First-principles data

SiGe(100) [Pmma, no. 51] (7.9 Å film with H-terminated surfaces) was studied in HSEsol, where its electron affinity equals 3.16 eV.